DFT results

[strained cells' stresses (r²SCAN+rVV10)] MgHfN2 (R-3m), temperature: 300, carriers: holes, doping: 19: longitudinal modulus, as AMSET was given it = 403 GPa
[strained cells' stresses (r²SCAN)] Tl2CuZnScTe4 (R3m), temperature: 600, bands: hse06, carriers: holes, doping: 19: longitudinal modulus, as AMSET was given it = 64 GPa
[strained cells' stresses (r²SCAN+rVV10)] ScSiTe3 (R-3), temperature: 900, bands: hse06, carriers: electrons, doping: 19: longitudinal modulus, as AMSET was given it = 50 GPa
[strained cells' stresses (r²SCAN+rVV10)] MgZnTe3 (Pnma), temperature: 600, bands: hse06, carriers: electrons, doping: 19: longitudinal modulus, as AMSET was given it = 72 GPa
[strained cells' stresses (r²SCAN+rVV10)] LiTaI6 (R-3), temperature: 900, bands: hse06, carriers: holes, doping: 19: longitudinal modulus, as AMSET was given it = 35 GPa
[strained cells' stresses (r²SCAN+rVV10)] LiAgSn2Si3As6 (I222), temperature: 300, bands: hse06, carriers: holes, doping: 19: longitudinal modulus, as AMSET was given it = 75 GPa
[strained cells' stresses (r²SCAN)] Se2S (P21/c), temperature: 900, bands: hse06, carriers: electrons, doping: 19: longitudinal modulus, as AMSET was given it = 18 GPa
[strained cells' stresses (r²SCAN+rVV10)] Mo2Te3Se (P63/mmc), temperature: 900, bands: hse06, carriers: electrons, doping: 19: longitudinal modulus, as AMSET was given it = 80 GPa
[strained cells' stresses (r²SCAN+rVV10)] Cu2SiTe3 (Cmc21), temperature: 600, bands: hse06, carriers: holes, doping: 19: longitudinal modulus, as AMSET was given it = 99 GPa
[strained cells' stresses (r²SCAN+rVV10)] Ag2MgSnTe4 (I-4), temperature: 900, carriers: electrons, doping: 19: longitudinal modulus, as AMSET was given it = 59 GPa
[strained cells' stresses (r²SCAN)] Ca7Ge2Bi2 (R-3m), temperature: 900, bands: hse06, carriers: holes, doping: 19: longitudinal modulus, as AMSET was given it = 63 GPa
[strained cells' stresses (r²SCAN+rVV10)] CdSb-type zinc monoarsenide, temperature: 900, bands: hse06, carriers: holes, doping: 19: longitudinal modulus, as AMSET was given it = 136 GPa
[strained cells' stresses (r²SCAN+rVV10)] As2Te2Se (P21/c), temperature: 600, bands: hse06, carriers: electrons, doping: 19: longitudinal modulus, as AMSET was given it = 40 GPa
[strained cells' stresses (r²SCAN+rVV10)] Cd5Te4S (R3m): longitudinal modulus, as AMSET was given it = 63 GPa
[strained cells' stresses (r²SCAN+rVV10)] CdZnAs4 (P41), temperature: 900, bands: hse06, carriers: holes, doping: 19: longitudinal modulus, as AMSET was given it = 94 GPa
[strained cells' stresses (r²SCAN)] TlCu3S2 (P-3m1), temperature: 900, bands: hse06, carriers: holes, doping: 19: longitudinal modulus, as AMSET was given it = 38 GPa
[strained cells' stresses (r²SCAN)] silver zinc tin sulfide (Ag2ZnSnS4) (I-42m): longitudinal modulus, as AMSET was given it = 86 GPa
[strained cells' stresses (r²SCAN+rVV10)] SbS2 (C2/m): longitudinal modulus, as AMSET was given it = 54 GPa
[strained cells' stresses (r²SCAN+rVV10)] MgCdSe4 (R-3), temperature: 600, bands: hse06, carriers: holes, doping: 19: longitudinal modulus, as AMSET was given it = 97 GPa
[strained cells' stresses (r²SCAN)] CsHgScTe3 (Cmcm), temperature: 300, bands: hse06, carriers: holes, doping: 19: longitudinal modulus, as AMSET was given it = 40 GPa
[strained cells' stresses (r²SCAN)] CuBeGaSe3 (Cm): longitudinal modulus, as AMSET was given it = 123 GPa
[strained cells' stresses (r²SCAN+rVV10)] Tl2SiTe3 (Pnma), temperature: 600, bands: hse06, carriers: electrons, doping: 19: longitudinal modulus, as AMSET was given it = 37 GPa
[strained cells' stresses (r²SCAN)] chalcopyrite BeSnAs2 (I-42d): longitudinal modulus, as AMSET was given it = 130 GPa
[strained cells' stresses (r²SCAN)] Sc6MoO12 (R-3): longitudinal modulus, as AMSET was given it = 286 GPa